Computed values

[SevenNet-0 (machine-learned potential)] alpha-silver gallium oxide: shear modulus (Hill average) = 39.31 GPa, Young's modulus (Hill average) = 107.0 GPa, elastic constant C11 = 196.9 GPa, elastic constant C12 = 80.23 GPa, elastic constant C13 = 69.75 GPa, elastic constant C33 = 342.1 GPa
[SevenNet-l3i5 (machine-learned potential)] In₂CN₂O₂ [P3̄m1]: shear modulus (Hill average) = 15.33 GPa, Young's modulus (Hill average) = 43.92 GPa, elastic constant C11 = 149.0 GPa, elastic constant C12 = 111.5 GPa, elastic constant C13 = 90.53 GPa, elastic constant C33 = 114.6 GPa
[PET-OMAD-S (machine-learned potential)] intermetallic La₂Pt₃Hg₃ [Amm2]: shear modulus (Hill average) = 24.94 GPa, Young's modulus (Hill average) = 68.09 GPa, Poisson's ratio (Hill average) = 0.365, longitudinal speed of sound in a polycrystal = 2.919 km/s, transverse speed of sound in a polycrystal = 1.345 km/s, elastic Debye temperature = 160.9 K
[PET-OMat-S (machine-learned potential)] Hf₃Ti₃GeSi₂ [P6̄2m]: shear modulus (Hill average) = 71.35 GPa, Young's modulus (Hill average) = 182.2 GPa, elastic constant C11 = 225.5 GPa, elastic constant C12 = 80.91 GPa, elastic constant C13 = 107.1 GPa, elastic constant C33 = 182.8 GPa